DFT results

With DFT (PBEsol), we obtain for the 180° domain wall on (100) in polar orthorhombic (Pca21) HfO2 (with the tetragonal pattern reversed and the polar layers in register, at +2% biaxial strain across the polar axis) (remark: not checked against measurements) a wall energy of 335.2 mJ/m², a barrier for the whole wall to move one step (with oxygen crossing the cation plane) of 23.3 mJ/m² and a change in polarization across the wall (with oxygen crossing the cation plane) of 140.6 μC/cm².
With HSE06 on r2SCAN+rVV10 geometries, we obtain for the 180° domain wall on (100) in polar orthorhombic (Pca21) ZrO2 (with the tetragonal pattern kept and the polar layers in register, at +2% biaxial strain across the polar axis) (remark: not checked against measurements) a wall energy of 111.1 mJ/m² and a barrier for the whole wall to move one step (with oxygen staying in its cation tetrahedron) of 77.8 mJ/m².
Calculations on the 180° (100) wall between ferroelectric domains of Pca21 orthorhombic Hf0.5Zr0.5O2 (with the tetragonal pattern kept and the polar layers in register, cations ordered in planes that alternate along c) with HSE06 on r2SCAN+rVV10 geometries (remark: not checked against measurements; the cell's two walls differ) yield a wall energy of 197.5 mJ/m² and a barrier for the whole wall to move one step (with oxygen staying in its cation tetrahedron) of 102.8 mJ/m².